First-principles data

LiAl (lithium aluminide) (P4/mmm) was studied in DFT-PBEsol, where its volume equals 15.2 Å³ per atom.
Within PW91, a nanosheet of FeTe (iron(II) telluride) is found to have a net magnetic moment of 0.93 μB per atom.